First-principles data

At the PBEsol level, beta-Y2NCl3 shows a calculated largest energy gap near the Fermi level of 1.968 eV and a calculated energy gap between occupied and unoccupied states of 1.968 eV.

According to optB88-vdW, the (001) face of CaPdAs2 (Cmcm) (6.9 Å slab) (remark: doubtful: it includes the strain energy of another functional's geometry) has a surface formation energy of 0.65 J/m^2.

According to r²SCAN, the (10-10) face of AcOH (R-3m) (6.0 Å slab) has a valence band maximum below the vacuum level of 3.99 eV.

According to PBEsol, a neutral vacancy on the N sublattice (V_{N}) (next to 4 B) in AlBN2 (P-4m2) (supercell of 32 atoms) (remark: doubtful) has a total spin magnetic moment of the cell of 0.121 μ_B and a maximum atom-resolved spin moment of 0.002 μ_B.

At the r2SCAN+rVV10 level, the (110) surface of Sc3CoIn2 (P4/mmm) (9.0 Å film) shows a workfunction of 3.95 eV.

According to HSE06, a neutral vacancy on the Cl sublattice (V_{Cl}) in CsScCdCl6 (P312) (supercell of 27 atoms) (remark: doubtful: the cell's symmetry or starting geometry may have kept it from a lower structure) has a calculated largest energy gap near the Fermi level of 4.527 eV, a calculated energy gap between occupied and unoccupied states of 0.618 eV and a maximum atom-resolved spin moment of 0.614 μ_B.

According to MACE-MPA-0 (machine-learned potential), Sr5Si4 (C2/m) has a modulus of rigidity (Hill average) of 24.41 GPa, an E_VRH of 60.42 GPa, a Poisson's ratio (Voigt–Reuss–Hill average) of 0.238, a longitudinal acoustic velocity (polycrystalline average) of 4.530 km s⁻¹, a vt (polycrystal) of 2.658 km s⁻¹ and a Debye characteristic temperature from elastic data of 284.3 K.

According to MS1, ZrNbCN (Pmm2) has a D(E) averaged from about 0.4 eV below to about 0.4 eV above EF of 0.317 states/eV per atom.

According to r²SCAN, a neutral Sr vacancy (next to 12 Rh and 4 Sr) in Sr3CaRh8 (Cm) (36-atom cell) has a mean radial displacement of the defect's first coordination shell (positive outward) of -0.031 Å and a maximum host-atom displacement of 0.518 Å.

At the r²SCAN level, the (110) surface of V3AsN (Cmcm) (11.7 Å film) shows a calculated bandgap energy of 0.00 eV. Measurements on bulk V3AsN (filled Re3B type, Cmcm) find a band gap of 0 eV (a metal, no gap).

At the HISS level, the (11-20) face of NbCu2 (P6/mmm) (10.6 Å slab) (remark: doubtful) shows a workfunction of 4.67 eV.

According to PBEsol, the (101) face of WPt3Cu2 (P4/mmm) (8.0 Å slab) has a workfunction of 5.30 eV.

At the PBEsol level, Sr4Nb3SbO14 (Cm) shows a V/N of 13.9 Å3/atom.

According to HSE06, the (001) face of α-dimagnesium tricarbide (5.6 Å slab) has a CBM depth below vacuum of 2.35 eV.

According to PBEsol, Ca6Sb5P (P31m) has a D(E) averaged from about 0.4 eV below to about 0.4 eV above EF of 0.184 states/eV per atom and an energy of mixing ΔE_mix (reference states: CaP and CaSb, both in space group P-62m) of 30.59 meV atom⁻¹.

According to PET-OMat-S (machine-learned potential), Ti2CoZn (P4/mmm) (remark: without LO-TO splitting) has a top zone-centre optical mode of 262 1/cm.

According to GAM, a film, in (001) orientation, of HfSnO4 (thickness: approx. 10 Å, indexing: ordered cell) has a valence band maximum below the vacuum level of 6.66 eV.

At the r²SCAN level, the (010) face of FeTi2Si2 (C2/m) (5.6 Å slab) shows a magnetization M of 0.46 μB/atom.

According to PBEsol, the (001) face of VNbO4 (I41/a) (5.1 Å slab) has a workfunction of 4.48 eV.

According to HSE06, a Cr dopant on a Fe site (Cr_{Fe}) (site 2 of 3) in Fe2Co3Ge (P-3m1) (1/12 substitution) (remark: doubtful: it includes the strain energy of another functional's geometry) has an energy of substitution of 1.06 eV.

At the HSE06 level, the (101) face of W2Cr (I4/mmm) (11.6 Å slab) shows a workfunction of 3.68 eV.

At the PBEsol level, the (101) surface of La5Ag4Cu (P4/mmm) (7.2 Å film) shows a surface formation energy of 1.00 J/m^2.

According to HSE06, the (10-10) surface of CsMgBr3 (P63/mmc) (6.5 Å film) has a calculated Eg^dir of 5.364 eV.

At the HSE06 level, the (100) face of HfCo2B2 (I4/mmm) (3.4 Å slab) (remark: doubtful: it includes the strain energy of another functional's geometry) shows a surface formation energy of 3.49 J/m^2.